{"compound": "CuNiC", "space_group": "P-3m1", "method": "r2SCAN", "remark": "the magnetic order is undecided", "largest atomic magnetic moment [μ_B]": 0.55, "saturation magnetization [T]": 0.19, "Fermi-level spin polarization magnitude [%]": 39, "FM stabilisation energy against the most favourable competing order [meV per magnetic atom]": 1}
{"compound": "Ba6RuPo2", "space_group": "Fm-3m", "method": "r2SCAN+rVV10", "formation energy per atom [eV per atom]": -0.63}
{"compound": "AgCu5Ba4", "space_group": "R3m", "method": "r2SCAN", "rigidity modulus [GPa]": 10, "modulus of elasticity in tension [GPa]": 26}
{"compound": "Hf6NiTe8", "space_group": "R-3", "system": "neutral nickel monovacancy", "method": "r2SCAN", "ΔM_tot per vacancy [μ_B]": 0.00}
{"compound": "AlZnCuK2Te4", "space_group": "I222", "method": "r2SCAN+rVV10", "weighted surface energy of the Wulff shape [J/m^2]": 0.36, "surface area fraction of the dominant form on the equilibrium crystal shape [%]": 39, "flatness of the crystal's equilibrium form": 1.12, "degree of elongation of the equilibrium particle shape": 1.35, "equilibrium morphology sphericity": 0.92, "formation energy of a 5-nanometer particle [eV per atom]": -0.666}
{"compound": "Sc2N", "space_group": "P63/mmc", "method": "r2SCAN", "V/N [Å³/atom]": 16.1}
{"compound": "Ruddlesden-Popper Ti2Ca3O7", "system": "sodium at the calcium position", "method": "derived from HSE06, and from the study of a defect (r2SCAN, against HSE06's band edges)", "depth of the dopant acceptor level from the nearest band edge [eV]": 0.96}
{"compound": "Al3KGe", "space_group": "P4/nmm", "method": "r2SCAN+rVV10", "incompressibility [GPa]": 37}
{"compound": "MoV2TiO10", "space_group": "P21", "method": "r2SCAN+rVV10", "rigidity modulus [GPa]": 36, "modulus of elasticity in tension [GPa]": 84}
{"compound": "LuTe2", "space_group": "P-3m1", "method": "rev-vdW-DF2", "magnetic moment [μ_B/atom]": 0.00}
{"compound": "Hg2Co7La", "space_group": "R3m", "method": "r2SCAN", "formation energy per atom [eV per atom]": 0.15}
{"compound": "LuSc2P3", "space_group": "P-3m1", "method": "r2SCAN", "V/N [Å³/atom]": 19.5}